DFT results

low-density non-crystalline InGaZnO4 (mass density 5.24 g/cm³), O atom (bonded to 2 In and 1 Ga; 3.82 Å from the defect) at an O vacancy holding one H (charge -1; as H on metal; the missing O was bonded to 2 In and 2 Zn; nearest metals In at 1.5 Å, In at 2.1 Å, Zn at 2.5 Å, Zn at 2.6 Å and Ga at 3.9 Å) by DFT-r2SCAN (remark: such values missed their lab check; a learned potential made the glass; metals trap two of the electrons, and in HSE06 such forms are almost never as stable as charge +1) -> electric quadrupole coupling constant C_Q of the O-17 nucleus 4.72 MHz, EFG tensor asymmetry 0.83